Within rev-vdW-DF2, tetragonal iron zinc telluride FeZnTe2 [P-4m2, #115] ([110] axis strained uniaxially by +1.2%) (remark: doubtful) is found to have a D(E) averaged from about 0.4 eV below to about 0.4 eV above E_F of 0.807 states/eV per atom.
hexagonal zirconium silver antimonide Zr5AgSb3 [P6_3/mcm, #193] (ε = +1.6% along [11-20], all other strain components zero) was studied in DFT (PBE), where its D(E) averaged from about 0.4 eV below to about 0.4 eV above E_F equals 0.672 states/eV per atom, its strain energy equals 3.399 meV atom⁻¹ and its uniaxial tensile stress (negative in compression) equals 3.112 GPa.
orthorhombic cadmium tin selenide CdSn5Se6 [Cmm2, #35] was studied in rVV10, where its D(E) averaged from about 0.4 eV below to about 0.4 eV above E_F equals 0.225 states/eV per atom.
NbTa2ReTe8 [P3m1] was studied in rev-vdW-DF2 (remark: doubtful), where its D(E) averaged from about 0.4 eV below to about 0.4 eV above E_F equals 0.728 states/eV per atom.